Task: estimate the PBEsol result for an oxygen atom occupying a fluorine lattice site (OF) (next to 1 Co) in NaCoF4 in Cmmm (6.25% O).
Answer: net spin moment of the cell 15 μB and largest spin moment on one atom 2.740 μB

Task: estimate the PBEsol result for a neutral S-on-P antisite in Au3PS3 in R3c (28-atom cell) (remark: doubtful).
Answer: net spin moment of the cell 0.333 μB and largest spin moment on one atom 0.083 μB

Task: estimate the r2SCAN+D3(BJ) result for a tin atom occupying a gallium lattice site (SnGa) (site 2 of 4) in ordered In0.5Ga0.5Se in P3m1 (8.33% Sn) (remark: doubtful).
Answer: net spin moment of the cell 0.250 μB and largest spin moment on one atom 0.049 μB

Q: What does PBEsol give for a copper atom occupying a hafnium lattice site (CuHf) in baddeleyite-type hafnium oxide (1 in 8)?
A: The net spin moment of the cell is 1 μB and the largest spin moment on one atom is 0.385 μB.

Task: estimate the rev-vdW-DF2 result for the neutral molybdenum vacancy (VMo) (site 2 of 2) in ordered W0.5Mo0.5Se0.25Te1.75 in P3m1 (36-atom cell) (remark: doubtful).
Answer: net spin moment of the cell 0.498 μB and largest spin moment on one atom 0.046 μB

Task: estimate the r²SCAN result for a nitrogen atom occupying an oxygen lattice site (NO) (site 3 of 3) in alpha-cadmium sulfate in Pmn21 (1 in 16).
Answer: net spin moment of the cell 1 μB and largest spin moment on one atom 0.498 μB

Q: What does PBEsol give for an aluminum atom occupying a silicon lattice site (AlSi) (site 4 of 9) in ordered Ge0.1Si0.9 in R3m (1 in 36) (remark: doubtful)?
A: The net spin moment of the cell is 0.412 μB and the largest spin moment on one atom is 0.024 μB.

Q: What does PBE0 give for the neutral lithium interstitial (Li(i)) in zinc-blende beryllium selenide (32-atom cell) (remark: doubtful)?
A: The net spin moment of the cell is 0.250 μB and the largest spin moment on one atom is 0.007 μB.

Q: What does PBE give for a manganese atom occupying a lithium lattice site (MnLi) in LiH2N in P42/ncm (6.25% Mn) (remark: doubtful: the moment doesn't fit the electron count, so bands are partly filled on this k-mesh)?
A: The net spin moment of the cell is 4.204 μB and the largest spin moment on one atom is 3.741 μB.

Q: What does LDA give for a boron atom occupying a carbon lattice site (BC) in silicon carbide (SiC) in I-4m2 (under +1% of biaxial strain in the (001) plane, 1 in 16) (remark: doubtful)?
A: The net spin moment of the cell is 0.003 μB and the largest spin moment on one atom is 0.001 μB.

Task: estimate the PBEsol result for N substituting for O in α-quartz SiO2 in P3221 (1 in 18).
Answer: net spin moment of the cell 1 μB and largest spin moment on one atom 0.506 μB

Q: What does PBEsol give for a copper atom occupying a manganese lattice site (CuMn) in cubic perovskite potassium manganese fluoride (1 in 8)?
A: The net spin moment of the cell is 4 μB and the largest spin moment on one atom is 4.366 μB.

Q: What does PBEsol give for P substituting for O (next to 1 Ge, 1 Si and 1 Ti) in SnGeTiSiO8 in Imm2 (1 in 24)?
A: The net spin moment of the cell is 1 μB and the largest spin moment on one atom is 0.355 μB.

Task: estimate the LDA result for O substituting for N (site 1 of 4) in HfSi2N4 in Cc (1 in 16) (remark: doubtful).
Answer: net spin moment of the cell 0.049 μB and largest spin moment on one atom 0.005 μB

Task: estimate the PBEsol result for a gallium atom occupying a beryllium lattice site (GaBe) in beryllium fluoride (BeF2) in P6222 (1 in 9).
Answer: net spin moment of the cell 1 μB

Task: estimate the LDA result for Se substituting for P in Al4P3N in P-43m (1 in 12) (remark: doubtful).
Answer: net spin moment of the cell 0.045 μB and largest spin moment on one atom 0.002 μB

Task: estimate the WC result for a carbon atom occupying a nitrogen lattice site (CN) (site 5 of 6) in ordered Sc0.5In0.5N in Pmm2 (16.7% C) (remark: doubtful).
Answer: net spin moment of the cell 0.209 μB and largest spin moment on one atom 0.112 μB

Q: What does r²SCAN give for a neutral copper-on-lithium antisite defect (CuLi) (site 2 of 2) in Li2CuMoWO8 in P1 (26-atom cell)?
A: The net spin moment of the cell is 2 μB and the largest spin moment on one atom is 0.512 μB.

Task: estimate the LAK result for the neutral nickel vacancy (VNi) (site 2 of 2) in Ni3Fe in I4/mmm (32-atom cell) (remark: doubtful).
Answer: net spin moment of the cell 40.82 μB

Task: estimate the PBEsol result for a germanium atom occupying an aluminum lattice site (GeAl) in LaScAl2O6 in Imm2 (1 in 8) (remark: doubtful).
Answer: net spin moment of the cell 0.259 μB and largest spin moment on one atom 0.050 μB

Q: What does optB88-vdW give for a neutral Li vacancy in MnPd2Li in Fm-3m (32-atom cell) (remark: doubtful)?
A: The net spin moment of the cell is 35.81 μB.

Q: What does mBJ give for the neutral zirconium vacancy (VZr) in ordered Hf0.5Zr0.5O2 in I41/a (24-atom cell)?
A: The net spin moment of the cell is 4 μB and the largest spin moment on one atom is 0.772 μB.

Task: estimate the r2SCAN+D3(BJ) result for Sb substituting for S (next to 3 Hf) in HfZrS4 in P-3m1 (1 in 16) (remark: doubtful: the moment doesn't fit the electron count, so bands are partly filled on this k-mesh).
Answer: net spin moment of the cell 0.558 μB and largest spin moment on one atom 0.153 μB

Q: What does RPBE give for an indium atom occupying a silicon lattice site (InSi) (site 1 of 7) in ordered Ge0.125Si0.875 in R3m (1 in 28) (remark: doubtful: the moment doesn't fit the electron count, so bands are partly filled on this k-mesh)?
A: The net spin moment of the cell is 0.555 μB and the largest spin moment on one atom is 0.040 μB.

Q: What does r2SCAN+rVV10 give for a sulfur atom occupying an iodine lattice site (SI) (site 3 of 6) in 6H-lead iodide (1 in 24)?
A: The net spin moment of the cell is 1 μB and the largest spin moment on one atom is 0.272 μB.

Q: What does TPSS give for Bi substituting for W (site 1 of 2) in a sheet of W2MoS6 (25% Bi) (remark: doubtful)?
A: The net spin moment of the cell is 0.195 μB and the largest spin moment on one atom is 0.078 μB.

Task: estimate the r²SCAN result for the neutral barium vacancy (VBa) (site 1 of 3) in Ba3ZrSnO7 in I4mm (24-atom cell).
Answer: net spin moment of the cell 2 μB and largest spin moment on one atom 0.268 μB

Q: What does PBE give for the neutral zinc vacancy (VZn) (site 2 of 4) in ordered ZnS0.5Se0.25Te0.25 in Pm (32-atom cell) (remark: doubtful)?
A: The net spin moment of the cell is 0.246 μB and the largest spin moment on one atom is 0.036 μB.

Task: estimate the PBE+D3(BJ) result for a chlorine atom occupying a sulfur lattice site (Cl(S)) (site 5 of 5) in VSn4S5Se5 in Cm (10% Cl).
Answer: net spin moment of the cell 2.998 μB and largest spin moment on one atom 1.562 μB

Q: What does PBE+D3(BJ) give for the neutral lithium vacancy (VLi) in Li3SbTe4 in P-43m (32-atom cell)?
A: The net spin moment of the cell is 0.998 μB and the largest spin moment on one atom is 0.192 μB.

Q: What does MS2 give for O substituting for N (next to 3 Al and 3 Sc) in Sc3Al2N5 in R-3m (20% O) (remark: doubtful)?
A: The net spin moment of the cell is 0.138 μB and the largest spin moment on one atom is 0.049 μB.

Q: What does PBE+D4 give for a copper atom occupying a cadmium lattice site (CuCd) (3-fold site) in Cd2AsBr in R3m (1 in 14) (remark: doubtful)?
A: The net spin moment of the cell is 0.000 μB and the largest spin moment on one atom is 0.000 μB.